Simulation summary

When [Cu(C₄H₃O₆)(H₂O)₃]⁻ in aqueous solution (square pyramidal, doublet, ligand bound by 1 alcohol O and 1 carboxyl O, protonated at alcohol O; ligand, in any protonation state: L-tartrate) is calculated with ωB97M-V/SMD//B3LYP-D4 with no outer waters, the Wiberg bond order from Cu to the ligand's alcohol O is 0.35, the Cu-O(carboxyl) bond order (Wiberg) is 0.21, the Cu–Ow Wiberg bond index (min) is 0.07 and the maximum Cu–OH₂ Wiberg bond index is 0.15.